DFT results

When a P-on-C substitution (P(C)) (site 1 of 2) in zirconium titanium carbide ZrTi5C6 in C2/m, #12 (1 in 18) is calculated with HSE, the substitution energy is 0.7 eV.
We ran SevenNet-0+D3(BJ) (machine-learned potential) on Ca substituting for Cd in CdAs2 in I4122 (1 in 16) (remark: doubtful: it relaxed to a cell whose proportions differ from the given one's by over 8%) and found that its substitution energy is -1.8 eV.